Computed values

Within scalar-relativistic LDA, an isolated pair of neutral Mn and Lu atoms (lowest electronic state found, relative to the separate atoms) (remark: not checked against measurements) is found to have an E_int at R = 0.3 Å of 9774.1 eV, an E_int at R = 0.35 Å of 6485.9 eV, an E_int at R = 0.4 Å of 4384.5 eV, an E_int at R = 0.45 Å of 3030.6 eV, an E_int at R = 0.5 Å of 2151.1 eV and an E_int at R = 0.6 Å of 1151.3 eV.
Within r2SCAN, a Zn atom (with a share of the trapped electrons; neighbours O at 2.00, 2.01 and 2.04 Å; nearest metal Ga at 2.36 Å; 4.55 Å from the defect) at interstitial H (charge -1; as a hydroxyl; nearest metals Ga at 2.3 Å, Ga at 2.5 Å, Ga at 2.6 Å, Zn at 3.1 Å and Zn at 3.1 Å) in amorphous Ga-Zn mixed oxide with a molar Ga-to-Zn ratio of 1:2 (remark: not checked against measurements; a learned potential made the glass; metals trap two of the electrons, and in HSE06 such forms are almost never as stable as charge +1; without the cell's charged background, about 0.2 eV higher per unit of positive charge; with the core hole its sign may differ) is found to have an initial-state Zn 1s core-level binding energy shift relative to the Zn average in the defect-free film of 0.22 eV and an initial-state contribution to the Zn 1s binding energy shift, referenced to the same atom with no defect present of -0.17 eV.